Simulation summary

RbPt$_{2}$S$_{3}$ (R-3m); HSE06 hybrid DFT; calculated least direct gap: 2.17 eV; calculated band gap with spin-orbit coupling: 2.07 eV; calculated least direct gap with spin-orbit coupling: 2.07 eV
SrLaAgSe$_{3}$ (Cmcm); r2SCAN+rVV10; calculated least direct gap: 2.16 eV
Cs3CeF7 (Cm); HSE06 hybrid DFT; calculated least direct gap: 5.14 eV; calculated band gap with spin-orbit coupling: 4.97 eV; calculated least direct gap with spin-orbit coupling: 4.97 eV
K$_{2}$TiSb$_{2}$S$_{6}$ (C2/m); HSE06 hybrid DFT; calculated least direct gap: 1.21 eV; calculated band gap with spin-orbit coupling: 1.12 eV; calculated least direct gap with spin-orbit coupling: 1.19 eV